{"compound": "tetragonal BeHgS2", "space_group": "I-42d", "system": "neutral Hg monovacancy, mercury chemical potential at its upper limit", "method": "r²SCAN", "formation energy [eV]": 2.72}
{"compound": "KSbO3-type Bi3O11Ru3", "system": "neutral O monovacancy, oxygen chemical potential at its upper limit", "method": "r²SCAN", "formation energy [eV]": 2.19}
{"compound": "Hf3ZrN2", "space_group": "C2/m", "system": "neutral N vacancy, N-rich", "method": "r²SCAN", "formation energy [eV]": 4.10}
{"compound": "monoclinic CuGaSTe", "space_group": "Cc", "system": "neutral S monovacancy, sulfur chemical potential at its upper limit", "method": "r²SCAN", "formation energy [eV]": 2.92}
{"compound": "normal spinel In2MgS4", "system": "neutral S monovacancy, sulfur chemical potential at its upper limit", "method": "r²SCAN+rVV10", "formation energy [eV]": 3.31}
{"compound": "orthorhombic PtRbSi", "space_group": "Cmce", "system": "neutral Pt monovacancy, platinum chemical potential at its upper limit", "method": "r²SCAN", "formation energy [eV]": 3.12}
{"compound": "orthorhombic Au2O3", "space_group": "Fdd2", "system": "neutral O monovacancy, oxygen chemical potential at its upper limit", "method": "r²SCAN", "formation energy [eV]": 0.91}
{"compound": "La3AlO6", "space_group": "Cmc21", "system": "neutral O vacancy, O-rich", "method": "r²SCAN", "formation energy [eV]": 6.42}
{"compound": "tetragonal Fe2GdGe2", "space_group": "I4/mmm", "system": "neutral Fe monovacancy, iron chemical potential at its upper limit", "method": "r²SCAN", "formation energy [eV]": 1.02}
{"compound": "tetragonal NTaW", "space_group": "P4/nmm", "system": "neutral N monovacancy, nitrogen chemical potential at its upper limit", "method": "r²SCAN", "formation energy [eV]": 3.25}
{"compound": "cubic Ir2O7Sr2", "space_group": "Fd-3m", "system": "neutral O monovacancy, oxygen chemical potential at its upper limit", "method": "r²SCAN", "formation energy [eV]": 0.19}
{"compound": "trigonal N3Y2Zr", "space_group": "P-3m1", "system": "neutral N monovacancy, nitrogen chemical potential at its upper limit", "method": "r²SCAN", "formation energy [eV]": 4.28}
{"compound": "cubic ordered Cd0.75Zn0.25S", "space_group": "P-43m", "system": "neutral S monovacancy, sulfur chemical potential at its upper limit", "method": "HSE06", "formation energy [eV]": 2.85}
{"compound": "tetragonal Be2N2Sr", "space_group": "I4/mcm", "system": "neutral N monovacancy, nitrogen chemical potential at its upper limit", "method": "r²SCAN", "formation energy [eV]": 4.95}
{"compound": "monoclinic Nb2O6Sn", "space_group": "C2/c", "system": "neutral O monovacancy, oxygen chemical potential at its upper limit", "method": "r²SCAN", "formation energy [eV]": 5.19}
{"compound": "monoclinic AgGaS3Zn", "space_group": "Cm", "system": "neutral Ag monovacancy, silver chemical potential at its upper limit", "method": "r²SCAN", "formation energy [eV]": 0.82}
{"compound": "monoclinic Ag2GeHgSTe3", "space_group": "Cm", "system": "neutral Te monovacancy, tellurium chemical potential at its upper limit", "method": "r²SCAN+rVV10", "formation energy [eV]": 1.47}
{"compound": "trigonal STeZr", "space_group": "P3m1", "system": "neutral S monovacancy, sulfur chemical potential at its upper limit", "method": "r²SCAN+rVV10", "formation energy [eV]": 4.21}
{"compound": "CuPtSbS2", "space_group": "Cmc21", "system": "neutral S vacancy, S-rich", "method": "r²SCAN", "formation energy [eV]": 1.75}
{"compound": "orthorhombic O15Pb5Ti4Zr", "space_group": "Cmm2", "system": "neutral O monovacancy, oxygen chemical potential at its upper limit", "method": "r²SCAN+U", "formation energy [eV]": 5.45}
{"compound": "chalcopyrite CuGaSe2", "space_group": "I-42d", "system": "neutral Se vacancy, Se-rich", "method": "r²SCAN", "formation energy [eV]": 2.89}
{"compound": "orthorhombic AuNaPb2", "space_group": "Cmcm", "system": "neutral Na monovacancy, sodium chemical potential at its upper limit", "method": "r²SCAN", "formation energy [eV]": 0.97}
{"compound": "orthorhombic AsCuSe", "space_group": "Pbcn", "system": "neutral Cu monovacancy, copper chemical potential at its upper limit", "method": "r²SCAN", "formation energy [eV]": -0.11}
{"compound": "orthorhombic Ir4Tl9Y11", "space_group": "Cmmm", "system": "neutral Y monovacancy, yttrium chemical potential at its upper limit", "method": "r²SCAN", "formation energy [eV]": 1.37}
{"compound": "rhombohedral GeNiO3", "space_group": "R-3", "system": "neutral O monovacancy, oxygen chemical potential at its upper limit", "method": "r²SCAN", "formation energy [eV]": 4.77}
{"compound": "orthorhombic CuLuS2", "space_group": "Pnma", "system": "neutral Cu monovacancy, copper chemical potential at its upper limit", "method": "r²SCAN", "formation energy [eV]": 0.52}
{"compound": "monoclinic AlCsTe3", "space_group": "P21/c", "system": "neutral Al monovacancy, aluminum chemical potential at its upper limit", "method": "r²SCAN", "formation energy [eV]": 2.67}
{"compound": "rhombohedral Sb8Te9", "space_group": "R-3m", "system": "neutral Te monovacancy, tellurium chemical potential at its upper limit", "method": "r²SCAN+rVV10", "formation energy [eV]": 1.58}
{"compound": "6H-MnO3Sr", "system": "neutral O monovacancy, oxygen chemical potential at its upper limit", "method": "r²SCAN+U", "formation energy [eV]": 2.34}
{"compound": "orthorhombic CuGd2KSe4", "space_group": "Cmcm", "system": "neutral Se monovacancy, selenium chemical potential at its upper limit", "method": "r²SCAN+rVV10", "formation energy [eV]": 3.79}
{"compound": "monoclinic CuPdRbSe5", "space_group": "P21/m", "system": "neutral Cu monovacancy, copper chemical potential at its upper limit", "method": "r²SCAN", "formation energy [eV]": 0.94}
{"compound": "monoclinic CdTe3Zn2", "space_group": "Cc", "system": "neutral Cd monovacancy, cadmium chemical potential at its upper limit", "method": "r²SCAN+rVV10", "formation energy [eV]": 2.55}